First-principles data

compound & space group & theory & formation energy [eV atom⁻¹] \\
\hline
C$_{10}$H$_{12}$S$_4$ & P-1 & r2SCAN+rVV10 & 0.02 \\
BeGaF$_5$ & C2/c & r²SCAN & -3.15 \\
MoNiPd$_4$ & P2/m & r²SCAN & -0.01 \\
ZrNb3Al2C2 & P3m1 & r²SCAN & -0.63 \\
V$_{10}$Si$_6$P & P-31m & r²SCAN & -0.66 \\
Sr$_2$LaCu$_4$O$_8$ & Cmmm & r²SCAN & -1.88 \\
SrRuIrGe$_2$ & I-4m2 & r²SCAN & -0.66 \\
Sr3Pd20P6 & Fm-3m & r²SCAN & -0.66 \\
Ba$_2$ZnNpO$_6$ & Fm-3m & r2SCAN+U & -2.93 \\
KHgTlTe & F-43m & r2SCAN+rVV10 & -0.56 \\
CaSn$_3$Te$_4$ & I4/mmm & r2SCAN+rVV10 & -0.68 \\
C$_{18}$H$_{14}$BrNO$_2$ & P-1 & r2SCAN+rVV10 & -0.06 \\
La$_4$Ir$_3$ & R-3m & r²SCAN & -0.70 \\
Sc$_2$V$_4$Al$_3$C$_3$ & C2/c & r²SCAN & -0.66 \\
SrAu$_4$Sb & F-43m & r²SCAN & -0.42 \\
CaYbAgSi$_3$ & Fmmm & r²SCAN & -0.55 \\